Computed values

Task: estimate the r2SCAN result for copper lead oxide (Cu2PbO2) [#15] (remark: doubtful).
Answer: hole mass (harmonic mean over directions) 1.765 m_e

Q: What does PBE give for a sheet of CrPS4?
A: The lattice constant a is 7.345 Å, the lattice constant b is 10.90 Å, the mean distance to the nearest neighbour is 2.121 Å and the height between the outermost atoms is 3.708 Å.

Task: estimate the WC result for lead hafnium titanium oxide (Pb2HfTiO6) [#160].
Answer: mean electron mass 0.93 electron masses

Task: estimate the rVV10 result for a sheet of HfNbSe2Te2.
Answer: calculated band gap 0.00 eV